crystal; symmetry; system; theory; remark; result
(111) face of bare silver; -; ordered monolayer of the carboxylic acid C19H38O2 (R-COOH → RCOO* + ½ H2, R = octadecyl), 3.97 molecules per square nanometre, with 2 in the computational cell; rev-vdW-DF2; -; "tail gauche bond count 0 per cell; avg. no. of bonds to substrate 2.5 per molecule; mean d(O_mol–Ag_surf) 2.32 angstrom"
gas-phase reaction AlH2(iPr-amd) → AlH2(CH3) + CH3CH(CH3)NC(CH3)NCHCH3; -; iPr-amd: N,N'-diisopropylacetamidinate; rev-vdW-DF2//PBE0-D3(BJ); the same calculation in ωB97M-V missed its lab check; reaction enthalpy Δ_rH at T = 298 K 259.8 kJ/mol
Mo5Si3; #140; silicon-on-molybdenum antisite defect, Mo(16k); r2SCAN + dilute-defect thermodynamics; not checked against measurements; effective defect formation energy in the stoichiometric compound at low temperature 2.45 eV
oxygen-deficient Ga-doped rutile TiO2 (2 Ti-site Ga and 1 O vacancy in 8 f.u.); -; (101) film commensurately strained to a RuO2 substrate, minimum-energy configuration among those examined, P1, ideal rutile crystal axes, single domain, 0 K, all strains held constant; DFT-PBEsol; "the same calculation in r2SCAN+rVV10 missed its lab check; for one orientation of the dopants; undoped rutile TiO2 comes out much too soft"; "large-signal out-of-plane permittivity over ±1 MV/cm 86.4; induced out-of-plane polarisation at a field of 1 MV/cm, in the stiffer sense 6.88 μC cm⁻²; energy-storage density W at 1 MV/cm normal to the film in the stiffer sense 3.35 J/cm³"
an interstitial O2 molecule in amorphous In-Ga oxide (In:Ga = 1:2); -; at a site beside a void where it rests at charge 0 as a triplet O2 molecule, with O bonded to no metal, and O bonded to no metal; HISS; "a learned potential made the glass; not checked against measurements, and a related check on crystals missed; one site in one model"; transition level ε(0/-) measured down from the CBM 0.97 eV
AlCl3 adsorbed on TiN(111), with a full layer of NH in the places of the next N; -; coverage 1.08 per nm², intact; vdW-DF2; "not checked against measurements; an idealized termination; counts from the monomer, though the vapour can be largely dimers; a bond of the surface opens"; electronic adsorption energy ΔE_ads, exothermic negative -1.74 eV
θ-CuAl2 with Ru substituted on Al sites at the (101)[010] symmetric tilt grain boundary; -; Al-site substitution, d = 3.5 Å from the GB plane, GB area per solute 0.92 nm²; DFT-r2SCAN; "not checked against measurements; a lower structure of the clean boundary exists"; solute binding energy relative to a substitutional site in bulk CuAl2, negative if bound -0.13 eV
α-quartz SiO2; P3221; Se on O's site, charge -1, spin 1/2, about C1 symmetry, nucleus: O with 2 Si at 1.60 to 1.69 Å, 1.69 Å from the atom with the most spin; r2SCAN on HSE06 geometries; "this charge is never the stable one; in a test radical the isotropic part was over 25% off the all-electron value"; "¹⁷O isotropic hyperfine coupling constant -108 MHz; anisotropic ¹⁷O hyperfine coupling constant b (A∥ = a + 2b) -17.9 MHz"